Computed values

Compound; Symmetry; Case; Functional; Remark; Result
wurtzite ZnO; P63mc; Ag on Zn's site next to Si on Zn's site, charge +2, spin 1/2, about C1 symmetry, nucleus: Ag with 3 O at 2.06 to 2.13 Å, part of the defect and with the most spin; DD-PBE0 on HSE06 geometries; "transition-metal guests' couplings missed their lab check; the orbital term is left out, and may be large"; "isotropic ¹⁰⁷Ag hf constant 92.3 MHz; anisotropic ¹⁰⁷Ag hyperfine constant b (A∥ = a + 2b) 27.2 MHz"
orthorhombic Sb2Se3; Pnma; K in an interstitial position, each chemical potential set to the energy per atom of the pure element; rev-vdW-DF2 with HSE06 band edges; "a lower state may be missing; not converged with the cell's size; not checked against measurements"; "E_form (EF at midgap) -0.91 eV; favored charge state for the Fermi level at the gap center 1 e"
Ti5Si3; P63/mcm; Cl trapped at a vacancy of Ti, the lowest of the inequivalent Ti sites; r2SCAN+rVV10 on rescaled r2SCAN geometries; "not checked against measurements; includes the vacancy's move to another kind of site; a site further from the vacancy may bind it more"; "common logarithm of the vacancy content per matrix atom that puts half of the Cl in Cl–vacancy complexes at 100 °C -1.3; common logarithm of the vacancy content per matrix atom that puts half of the Cl in Cl–vacancy complexes at 400 °C -1.4; common logarithm of the vacancy content per matrix atom that puts half of the Cl in Cl–vacancy complexes at 800 °C -1.4"
hydroxylated monoclinic HfO2(001) (bridging OH density 7.6 nm⁻²); -; "band of the O-H stretch of hydrogen-bonded OH bonded to two Hf (the higher in wavenumber of 2 such; one mode per cell) at the reacting site after the step O-H* + (O)2HfCl2* → (O)3HfCl* + HCl (earlier: HfCl4 binds at O-H and loses Cl as HCl, then the grafted group loses Cl as HCl to another O-H; one surface proton had also moved), A_cell = 1.1 nm²"; PBEsol; the product may have lower forms; average length of the bonds undergoing the stretching vibration 1.002 angstrom
diffusion of the O vacancy along the Σ13 (510)[001] symmetric tilt grain boundary in rock-salt MgO; -; defect charge +2; DD-PBE0; "the same calculation in r2SCAN missed its lab check; no finite-size charge correction"; "migration energy barrier in the [001] direction 1.51 eV; migration energy barrier in the [1-50] direction 2.35 eV; migration barrier along the easiest direction, referenced to bulk -0.71 eV"
the gas-phase oxidative addition Mo(CH2CHCHCH2)2 + SiH2Cl2 → Mo(CH2CHCHCH2)2(SiH2Cl)Cl; -; -; transition-state theory with Eckart tunneling on ωB97M-V//ωB97X-D3(BJ); "this method missed its lab check on rates; in ωB97M-V at 300 °C it's limited by collisions, so only an upper bound; needs a change of spin, so may be far slower; another path, which needs no crossing of spins, may set the rate; overstated, as the saddle lies below the reactants; may be far slower at low pressure"; "log10 of the per-collision reaction probability for the singlet pathway at 100 °C in the high-pressure limit 0.0; log10 of the per-collision reaction probability for the singlet pathway at 200 °C in the high-pressure limit 0.0; log10 of the per-collision reaction probability for the singlet pathway at 300 °C in the high-pressure limit 0.0; log10 of the per-collision reaction probability for the singlet pathway at 400 °C in the high-pressure limit -0.4"
anatase (O2Ti); -; Ti-site Mn, +1 charge state, spin-2, near-Cs symmetry; r2SCAN on HSE06 geometries; "a lower, rearranged state exists; a state with opposed spins is lower; the ground state is unsure"; "total net spin on manganese atoms 2.71 electrons; total net spin on oxygen atoms 1.26 electrons; total net spin on titanium atoms 0.02 electrons"
monoclinic O2Zr; -; O-site Te, charge +2, on the O site with 3 Zr at 2.05 to 2.16 Å, atom: Te with 3 O at 2.17 to 2.64 Å and 7 Zr at 2.63 to 3.62 Å, part of the defect; HSE06 ΔSCF on r2SCAN geometries; such values missed their lab check, which had only other elements; Te 3d binding energy minus that of tellurium substituting for oxygen in charge state 0 2.50 eV
adjacent Nb-on-W and C-on-S substitution pair in suspended monolayer 2H-WS2; -; -; r2SCAN+rVV10+SOC; such values missed their lab check; "trap level Et − Ev (−2/−1) 2.08 eV; trap depth Ec − Et (−2/−1) -0.37 eV; charge-state transition energy E(-1/-2) on the absolute vacuum scale -3.65 eV"
outward N diffusion at the Al-terminated (110) facet of γ-TiAl; -; indices of the four-atom cell, 1.5 N atoms/nm², from its most stable site 2.15 to 5 Å deep to that up to 2.15 Å deep; rev-vdW-DF2; not checked against measurements; "overall energy barrier without zero-point correction 2.26 eV; zero-point energy correction to the barrier -0.03 eV; attempt frequency at 300 °C 8.5e+12 s⁻¹"
TiAl3; I4/mmm; interstitial I, most stable site, I takes a site of Al and pushes that atom out, I next to 4 Ti and 8 Al, host Al displaced off the lattice sites; r²SCAN; -; "d_min(I-Ti) 2.69 angstrom; d_min(I-Al) 2.98 angstrom; I offset from the closest perfect-lattice Al position (a vacancy) 0.02 angstrom"
product complex of the gas-phase protolysis Ru(C2H5)Cp(CO)2 + PH3 → Ru(C2H5)(PH2)(CO)2 + CpH; -; multiplicity = 1; PBE0-D3(BJ)//ωB97X-D3(BJ); not checked against measurements; enthalpy minus the summed enthalpies of the isolated reactants, all at 298 K 71.6 kJ mol⁻¹
Ru; P6_3/mmc; Si_Ru-O_i pair, 96-site cell, d_pair = 2.94 Å, 3 host neighbors in common, CN(O–Ru) = 4; RPBE on rescaled r2SCAN geometries; not checked against measurements; binding energy Eb (positive values indicate an attractive interaction) -0.200 eV
beta-N4Si3; -; Si-site C complexed with Si-site Ti, lowest-energy configuration for each charge state; r²SCAN; not checked against measurements; "lowest eigenvalue of the elastic dipole tensor in charge state 0 (positive for lattice expansion) -13.2 eV; median of the three elastic dipole tensor eigenvalues for the defect with charge 0 (positive when the crystal tends to expand) -4.5 eV; largest eigenvalue of the defect force-dipole tensor at charge 0 (positive when the defect expands the lattice) -1.9 eV"
amorphous In-Ga-Zn oxide (In:Ga:Zn = 1:1:2); -; "Ga atom (bonded to 4 O; 3.22 Å from the defect) at two interstitial H from a split H2 (charge 0; as one H on metal and a hydroxyl; the metals nearest to either H are Zn at 1.6 Å, Zn at 2.5 Å, In at 2.6 Å, In at 2.6 Å and In at 2.8 Å)"; r²SCAN; "not checked against measurements; a learned potential made the glass; with the core hole its sign may differ"; "ΔEB(Ga 1s, initial state) with respect to the pristine-film Ga average -0.08 eV; change in the atom's initial-state Ga 1s binding energy on introducing the defect -0.14 eV"
polar Pca2_1 Hf0.5Zr0.5O2(001) slab between the (110) faces of two tungsten electrodes shorted together; -; 8 cation planes thick, ordered alloy, bcc W strained to fit the film, abrupt single-domain model, polarization counted from cubic fluorite, with 1/2 O removed and 1/2 F added for each outermost cation at its top interface, at the bottom electrode; LDA on r2SCAN+rVV10 geometries; "the same calculation in r2SCAN+rVV10 missed its lab check; includes any change in the interface's bonding"; change in the interfacial barrier EC − EF on ferroelectric switching (P away from minus toward the electrode) -0.42 eV
amorphous In-Ga-Zn oxide (In:Ga:Zn = 2:1:3); -; "Zn atom (neighbours O at 1.98, 1.98 and 2.00 Å; H at 1.62 Å; nearest metal Zn at 2.71 Å; 1.62 Å from the defect) at an O vacancy with one H 2.9 Å away (charge 0; as H on metal; the missing O was bonded to 3 In; the metals nearest to the vacant site are In at 2.1 Å, In at 2.5 Å, In at 2.6 Å, Ga at 2.7 Å and Ga at 3.1 Å)"; r²SCAN; "a learned potential made the glass; the structure isn't a minimum in HSE06; it may ionize in a larger cell; this form is never the stable one in HSE06"; "site-projected s spin magnetisation (PAW sphere) 0.002 electrons; l = 1 projected spin population in the atom's PAW augmentation sphere 0.005 electrons; d-orbital spin population in the atom's PAW sphere 0.002 electrons"
rutile GeO2 (P42/mnm) with Mo on 6.25% of the Ge sites (2.2×10²¹ cm⁻³); -; periodic array of neutral dopants, at the undoped r2SCAN lattice, no spin-orbit coupling; LAK on r2SCAN geometries; not checked against measurements; "total spin moment per impurity 2 μ_B; atom-resolved magnetic moment M(Mo) 1.69 μ_B; magnetic moment on the nearest neighbors of Mo 0.05 μ_B"
reactant complex of the gas-phase protolysis Ta((CH3)3CN)(N(CH3)2)3 + H2O2 → Ta((CH3)3CN)(N(CH3)2)2(OOH) + HN(CH3)2; -; multiplicity = 1; r2SCAN-D4//ωB97X-D3(BJ); not checked against measurements; enthalpy minus the summed enthalpies of the isolated reactants, all at 298 K -42.3 kJ mol⁻¹
Cu2LaSi2; I4/mmm; -; RPBE; not checked against measurements; "ballistic conductance per unit area across the (001) plane 0.465 ×10¹⁵ S/m²; ballistic conductance per unit area across the (100) plane 0.461 ×10¹⁵ S/m²; ballistic conductance per unit area across the (110) plane 0.438 ×10¹⁵ S/m²; ballistic conductance per unit area across the (101) plane 0.462 ×10¹⁵ S/m²; ballistic conductance per unit area across the (111) plane 0.442 ×10¹⁵ S/m²; orientation-averaged ballistic conductance per unit area 0.463 ×10¹⁵ S/m²"
solid Os(C9H12)(C6H10)(CO) (C9H12 has SMILES C1=CC2CC=CC(C1)C2, C6H10 has SMILES C=C(C)C(=C)C); -; molecular crystal, space group P-1, 2 formula units per primitive cell, hypothetical packing copied from the Ru analogue; r2SCAN+rVV10//rev-vdW-DF2; "the same calculation in rev-vdW-DF2 missed its lab check on differences between like compounds; melting and decomposition are ignored"; "common logarithm of the equilibrium vapor pressure in Pa at 25 °C -3.8; common logarithm of the equilibrium vapor pressure in Pa at 75 °C -1.0; common logarithm of the equilibrium vapor pressure in Pa at 125 °C 1.1; common logarithm of the equilibrium vapor pressure in Pa at 175 °C 2.8; sublimation point at 1 Torr 427 K"
diamond cubic Si; -; Au substitutional complexed with Na in an interstitial position, charge -1, spin 1/2, about C1 symmetry, nucleus: Si with 4 Si at 2.35 to 2.36 Å, 3.83 Å from the atom with the most spin; PBEsol on HSE06 geometries; -; ∫(ρ↑ − ρ↓) dV over the atom's Voronoi cell 0.026 electrons
zincblende GaP; F-43m; Ga-site Co, overall spin moment 2 μB when the defect charge is 0, 3 μB when it is -1; HISS; "depends on the cell's size; from an extrapolated curve; such barriers missed their lab check, and real ones can be far lower"; "classical barrier to hole trapping by the defect in charge state -1, from configuration-coordinate curves 0.04 eV; Marcus hole-capture barrier, q = -1 0.03 eV"
one Cl atom on free-standing monolayer h-BN with a four-atom hole (one N and its three neighbours) whose 6 rim atoms are replaced by O; -; -; r2SCAN+rVV10; "a trap on the path costs more to leave; the atom probably desorbs more easily than it passes"; zero-point vibrational correction to the crossing barrier from the adsorbed minimum 0.02 eV
alpha-quartz O2Si; -; Si-site Ga complexed with Si-site P, charge +1, spin 1/2, about C1 symmetry, nucleus: O with 2 Si at 1.60 to 1.64 Å, 2.51 Å from the atom with the most spin; HSE06; HSE06, which gave the structure, may spread the hole too far; "¹⁷O isotropic hyperfine coupling constant -15.4 MHz; axial component of the ¹⁷O hyperfine tensor, (A∥ − A_iso)/2 -14.5 MHz; CQ(¹⁷O) -4.84 MHz; quadrupole asymmetry parameter 0.37; ∫(ρ↑ − ρ↓) dV over the atom's Voronoi cell 0.079 electrons; l = 0 projected spin population in the atom's PAW sphere 0.003 electrons"
HfZrO4; Pc; La on Hf's site next to Ta on Hf's site, an ordered alloy, in its lowest form at each charge; HSE06; "the supercell may bias an open shell's anisotropy; not checked against measurements"; "shift of the defect formation energy on -1.5% hydrostatic volume change, q = -1, Fermi level pinned at the valence band maximum 268 meV; shift of the defect formation energy on +1.5% hydrostatic volume change, q = -1, Fermi level pinned at the valence band maximum -253 meV; change in defect formation energy at -2% biaxial strain in the (001) plane for charge state -1, with the Fermi level at the VBM 414 meV; change in defect formation energy at +2% biaxial strain in the (001) plane for charge state -1, with the Fermi level at the VBM -397 meV; ΔE^f (q = -1, EF = Ev, σ ∥ [100], ε = -1%) 31 meV; ΔE^f (q = -1, EF = Ev, σ ∥ [100], ε = +1%) -33 meV"
the product complex of the gas-phase ligand exchange Hf(CH3O)(CH3)3 + Al(CH3)3 → Hf(CH3)4 + Al(CH3O)(CH3)2; -; singlet; ωB97X-D3(BJ); -; "entropy with respect to the infinitely separated reactants (298 K, 1 bar) -205.0 J/(mol K); C–Al bond length (additional bond between the reactants) 2.05 angstrom; MBO of the extra C–Al bond between the two reactants 0.76; total Hirshfeld charge of the reactant 1 fragment 0.19 e"
polar orthorhombic (Pca21) HfO2 with V on 12.5% of the cation sites and N on 6.25% of the anion sites; -; fully relaxed, one Hf28V4O60N4 special quasirandom structure (SQS), single-domain, x_1 along the long axis and x_3 along P, with P referenced to fluorite; PBEsol; not checked against measurements; "d33 -3.4 pm/V; d31 -9.5 pm/V; d32 0.1 pm/V; d15 -10.4 pm/V; d24 7.5 pm/V; d33,f with in-plane substrate clamping, along c -5.35 pm/V"
amorphous In-Ga-Zn oxide (In:Ga:Zn = 3:1:1); -; "O atom (bonded to 3 In and 1 Ga; 3.80 Å from the defect) at interstitial H (charge +1; as a hydroxyl; nearest metals In at 2.4 Å, Zn at 2.6 Å, In at 2.6 Å, In at 2.9 Å and Ga at 3.0 Å)"; r²SCAN; "not checked against measurements; a learned potential made the glass; without the cell's charged background, about 0.2 eV higher per unit of positive charge; with the core hole its sign may differ"; "ΔEB(O 1s, initial state) with respect to the pristine-film O average 0.64 eV; change in the atom's initial-state O 1s binding energy on introducing the defect 0.01 eV"
MgSe2Zn; P-4m2; Mg-site Hf, alloy with an ordered atomic arrangement; DD-RSH-CAM; "spin-orbit coupling matters here, and is left out; less sure for a partly filled d or f shell; a charge may not be stable"; "trap level Et − Ev (0/+1) 3.48 eV; trap depth Ec − Et (0/+1) 0.27 eV; trap level Et − Ev (−1/0) 3.60 eV; trap depth Ec − Et (−1/0) 0.16 eV"
InP; F-43m; O_P at the P core of the perfect 60° dislocation, Burgers vector 1/2⟨110⟩, line along ⟨110⟩, glide plane (111), core structure: glide set, with a 5/7 ring and a single period, one defect per 16.7 Å of line; r²SCAN; "this method missed its lab check in Si; includes the potential of a charged line, which depends on the cell"; defect–dislocation interaction energy at defect charge q = +1, with attraction counted as positive 1.71 eV
gaseous SiCl3(OtBu); -; name: (tert-butoxy)trichlorosilane; G0W0@ωB97X-D3(BJ)//ωB97X-D3(BJ); -; "binding energy of the occupied level numbered 13 from the HOMO, degenerate sets counted once 16.1 eV; binding energy of the occupied level numbered 14 from the HOMO, degenerate sets counted once 16.5 eV; binding energy of the occupied level numbered 15 from the HOMO, degenerate sets counted once 17.5 eV; binding energy of the occupied level numbered 16 from the HOMO, degenerate sets counted once 19.9 eV"